Simulation summary

HSEsol gives tetragonal ZnBeTe2 [I-42d] a volume of 24.7 Å³/atom. DFT (r2SCAN) predicts that trigonal ZnBe15O16 [P3m1] has a formation energy of -2.85 eV/atom. hybrid DFT (HSE06) gives monoclinic SiS2 [P21/c] a calculated band gap of 4.08 eV. r2SCAN with independent particles and r2SCANh's gap, at long wavelengths gives Bi2Ti2O7 [P32] (gap: own, wavelength: 589, thickness: 500) a long-wave refractive index by independent particles of 2.44 and a long-wave birefringence by independent particles of 0.003. DFT (PBEsol) predicts that triclinic MnIrP8 [P-1] has a magnetic moment of 0.00 μB/atom. DFT (r2SCAN) predicts that orthorhombic LiNbSiO5 [Pnma] has a density of 3.74 g/cm³, an energy above competing phases of -6 meV/atom and a cohesive energy of 6.25 eV/atom. linear response in r2SCAN predicts that trigonal LiB2C2 [P-3m1] has an electron-phonon coupling λ of 1.16. Boltzmann equation in r2SCAN+rVV10 predicts that rhombohedral Fe(OH)F [R3m] (temperature: 300) has a mean width of the phonons, as a share of their frequency, in r2SCAN with dispersion forces at 300 K of 7.6 % and a share of the lattice thermal conductivity that is tunnelling between modes at 300 K by the Boltzmann equation in r2SCAN of 8.18 %. r2SCAN with independent particles and G0W0's gap, where absorption reaches 1 per μm gives monoclinic InWO4 [C2/m] (remark: by direct transitions alone, 0.36 eV above the indirect gap) a photon energy at which absorption reaches 1 per μm of 2.46 eV. hybrid DFT (HSE06) predicts that orthorhombic Cs3CuSn4 [Pmmn] has a calculated least direct gap of 1.38 eV and a density of 4.48 g/cm³. DFT (r2SCAN) gives BeGeS2Cl2 [I41/a] a density of 2.39 g/cm³, an energy above competing phases of 35 meV/atom and a cohesive energy of 3.69 eV/atom. DFT (r2SCAN) predicts that tetragonal ZnBe3Te4 [I-42m] has a density of 5.21 g/cm³, an energy above competing phases of 10 meV/atom and a cohesive energy of 3.22 eV/atom. DFT (r2SCAN) gives monoclinic CuZn2Sb2O8 [C2/m] a magnetic moment of 0.00 μB/atom. DFT (r2SCAN) gives the rhombohedral HfGeI6 (2-1-13) surface [R3] a surface energy of 0.11 J/m2. r2SCAN+rVV10 predicts that the (121) surface of LiBaAgSiTe4 [I-4] has a surface energy of 0.44 J/m2. r2SCAN+rVV10 gives orthorhombic PbPtO2 [Imma] a shear modulus of 21 GPa and a Young's modulus of 58 GPa. r2SCAN+U predicts that tetragonal MnTiVO4 [P4122] has a shear modulus of 50 GPa and a Young's modulus of 135 GPa. DFT (r2SCAN) gives orthorhombic MgCu6Ga6 [Immm] a spin polarisation of the current, negative for the minority spin of 0.00 %, a lowest plasma frequency of any direction of 5.34 eV, a highest plasma frequency of any direction of 5.68 eV, a resistivity times mean free path of 12.7 10⁻¹⁶ Ω m², a resistivity times mean free path, along the best axis of 11.9 10⁻¹⁶ Ω m² and a resistivity times mean free path, along the worst axis of 13.4 10⁻¹⁶ Ω m². r2SCAN+rVV10 predicts that orthorhombic SeO2 [P212121] has a shear modulus of 18 GPa and a Young's modulus of 43 GPa. r2SCAN+rVV10 gives tetragonal Ba4PtSb2 [I-42d] a shear modulus of 15 GPa and a Young's modulus of 40 GPa. DFT (r2SCAN) predicts that rhombohedral Cs2BaW2O8 [R-3m] has a density of 5.75 g/cm³, an energy above competing phases of 6 meV/atom and a cohesive energy of 5.84 eV/atom. Meep, on r2SCAN gives La2Pd11Ga3Th4O10 [Cmcm] (gap: HSE06, wavelength: 193, period: 100, width: 30, height: 150) a wire-grid extinction ratio at 193 nm of 42.8 dB and a wire-grid transmittance at 193 nm of 29 %. r2SCAN+rVV10 gives tetragonal MgHf9Ga2Sb4 [I-42m] a volume of 20.3 Å³/atom. hybrid DFT (HSE06) gives NaAsP2O7 [P1] a calculated least direct gap of 5.98 eV and a calculated band gap with spin-orbit coupling of 5.87 eV.